Simulation summary

Within PET-OMat-S (machine-learned potential), a neutral vacant Mn site (10-fold site) in Fe4Mn8Y (I4/mmm) (26-atom simulation cell, with respect to the elemental phases) is found to have a formation energy of 1.69 eV.

Within r2SCAN, the FeNb8(001) surface (Fmmm) (13.6 Å thick film) is found to have a density of states within about 0.2 eV of the Fermi energy of 1.043 states/eV per atom.

the CoHfSi3(010) surface (Cmmm) (10.2 Å thick film) was studied in r2SCAN, where its calculated bandgap equals 0.00 eV.

An As atom occupying a Se lattice site (6-fold site) in Sb2Se2Te (R3m) (1 in every 14 substituted) was studied in r²SCAN+D3(BJ), where its calculated width of the largest electronic gap close to EF equals 0.501 eV and its calculated E_LUMO − E_HOMO equals 0.000 eV.

the CaHgO2(11-20) surface (P6_3/mmc) (8.9 Å thick film) was studied in LDA (remark: doubtful: it includes the strain energy of another functional's geometry), where its γ_surf equals 0.75 J/m².

Within r2SCAN, Al2InSi3C3N3 (P31m) is found to have an incompressibility of 204 GPa.

Within r2SCAN, Al substituting for P (site 3 of 4) in beta-ZnP2 (P21/c) (1 in 16) is found to have a calculated E_LUMO − E_HOMO of 0.083 eV.

Within rVV10, Hf3Se4Te2 (C2/m) (remark: without LO-TO splitting) is found to have a highest-frequency Γ mode without LO–TO splitting of 197 cm⁻¹.

Pb substituting for Ni in wolframite-type NiMoO4 (P2/c) (1 in 4) was studied in PBEsol (remark: not the ground state), where its cell spin magnetic moment equals 6 μB and its largest local magnetic moment (spin contribution) equals 1.522 μB.

Br8NiPtTl4 (I4/mmm) was studied in HSE06, where its mean atomic volume equals 35.9 Å³ per atom.

Within vdW-DF, the AgScSn(11-20) surface (P-6m2) (7.0 Å thick film) is found to have a WF of 3.94 eV.

Within r2SCAN, Ca3MgN6Nb2 (P1) is found to have a formation energy per atom of -1.37 eV/atom.

the Ge4Mo3Zr2(010) surface (P2_1/c) (10.2 Å thick film) was studied in HSEsol, where its density of states within about 0.2 eV of the Fermi energy equals 0.401 states/eV per atom.

A15 Mo3Sn was studied in BEEF-vdW, where its density of states within about 0.4 eV of the Fermi energy equals 0.623 states/eV per atom.

GeO4Ra2 (I4/mmm) was studied in r2SCAN, where its effective mass of electrons equals 0.34 mₑ.

Within r2SCAN, Ba2O9V5 (P4/mmm) is found to have a density of states within about 0.4 eV of the Fermi energy of 0.362 states/eV per atom.